First-principles data

r²SCAN+rVV10 gives ZrCuSi2 (P4/nmm) a Cu EFG Vzz of 0.64 10²¹ V/m², an asymmetry parameter of the electric field gradient at the copper site of 0.00, a zero-field ⁶³Cu NQR line frequency of 1.70 MHz and a quadrupolar coupling constant CQ of copper-63 of 3.41 MHz.

r²SCAN+rVV10 predicts that Cu2TiTe3 (C2/m) has a Cu EFG Vzz of 2.95 10²¹ V/m², an asymmetry parameter of the electric field gradient at the copper site of 0.17, a zero-field ⁶³Cu NQR line frequency of 7.88 MHz and a quadrupolar coupling constant CQ of copper-63 of 15.69 MHz.

r²SCAN+rVV10 gives Y3CuO6 (Cmmm) a Cu EFG Vzz of -11.51 10²¹ V/m², an asymmetry parameter of the electric field gradient at the copper site of 0.09, a zero-field ⁶³Cu NQR line frequency of 30.66 MHz and a quadrupolar coupling constant CQ of copper-63 of 61.23 MHz.

r²SCAN+rVV10 gives Ba3Cu2Si4 (P-62m) a Cu EFG Vzz of 7.68 10²¹ V/m², an asymmetry parameter of the electric field gradient at the copper site of 0.00, a zero-field ⁶³Cu NQR line frequency of 20.42 MHz and a quadrupolar coupling constant CQ of copper-63 of 40.85 MHz.